Computed values

Measurements on ZnO (wurtzite, P63mc) find a hole mass of 0.59 m_e (single value). With GGA-PBEsol, we obtain for B1 zinc oxide (remark: doubtful) a directionally averaged hole effective mass (harmonic mean) of 0.756 m₀.
With WC, we obtain for YSc2InN4 in I-4m2 a directionally averaged hole effective mass (harmonic mean) of 0.396 m₀.
Calculations on monoclinic ZrO2 in P21/c (-0.5% biaxial strain in the (010) plane) with GGA-PBE (remark: doubtful) yield a directionally averaged hole effective mass (harmonic mean) of 2.598 m₀.
Calculations on zinc metastannate in R32, no. 155 with GGA-PBEsol yield a directionally averaged hole effective mass (harmonic mean) of 1.607 m₀.
With optB88-vdW, we obtain for SnSiO$_4$ in I$\bar{4}$, no. 82 (on the lattice of GeSiO4) a directionally averaged hole effective mass (harmonic mean) of 2.198 m₀, an elastic stiffness c11 of 53.65 GPa, an elastic stiffness c12 of 23.71 GPa, an elastic stiffness c13 of 50.99 GPa and an elastic stiffness c33 of 52.18 GPa.
Calculations on NbLi$_7$As$_4$ in C2/c, no. 15 with LDA (remark: doubtful) yield a directionally averaged hole effective mass (harmonic mean) of 0.940 m₀.
Calculations on hafnium silicate in P$\bar{4}$m2, no. 115 with GGA-PBEsol (remark: doubtful) yield a directionally averaged hole effective mass (harmonic mean) of 3.266 m₀.
Calculations on GeSi$_{11}$ in C2, no. 5 with GGA-PBEsol yield a directionally averaged hole effective mass (harmonic mean) of 0.198 m₀.